Simulation summary

At the HSE06 hybrid DFT level, platinum at an interstitial site in cubic calcium difluoride (at the global minimum of its migration energy profile) (remark: a rival form or path lies close; not checked against measurements) shows a P$_{min}$ (q = 0), lowest principal value of the elastic dipole tensor P$_{ij}$ (P > 0 for expansion) of 10.4 eV, an intermediate eigenvalue of the elastic dipole tensor in charge state 0 (positive for lattice expansion) of 17.4 eV and a P$_{1}$ in the 0 charge state (elastic dipole principal values ordered P$_{1}$ ≥ P$_{2}$ ≥ P$_{3}$, positive for dilatation of the crystal) of 25.2 eV.
According to DFT (PBEsol), diffusion of the Si vacancy along the Σ9 (221)[1-10] symmetric tilt grain boundary in fluorite CoSi2 (remark: not checked against measurements) has an E$_{segr}$ vs the same defect in bulk CoSi$_{2}$ (<0 = bound) of -1.46 eV.
According to DFT (PBEsol), adsorbed atomic S on the (0001) surface of Ru in P63/mmc (unreconstructed, with the A step (close-packed, with a square microfacet), on the vicinal (01-19) surface with terraces 10.5 Å wide on average, between A and B steps in turn, one S per 8.1 Å of step, with S at the step, in an hcp hollow, bonded to 2 Ru of the step's edge and 1 Ru of the terrace) has a height relative to the unrelaxed step edge of 1.59 Å, a lateral offset from the unrelaxed step edge toward the lower terrace of -0.72 Å and a shortest sulfur-ruthenium distance of 2.30 Å.
According to r²SCAN with half a core hole, an O atom (neighbours In at 2.09 Å (which has 5 O), In at 2.18 Å (6 O), In at 2.22 Å (6 O), In at 2.27 Å (6 O)) in In$_{2}$O$_{3}$ in the amorphous phase (quenched, defect-free, sample ID 7, 1 eV broadening applied, energy calibrant: measured ZnO peak) (remark: such values missed their lab check; a learned potential made the glass) has a leading-edge position of the O K-edge XAS at σ$_{abs}$ = 0.25 Mb of 531.73 eV, a center of gravity of the O K-edge absorption from 528 to 548 eV of 538.09 eV, a position of the 1st of 2 absorption peaks at the O K edge of 533.7 eV and an O K-edge XAS peak position (peak 2 of 2) of 538.5 eV.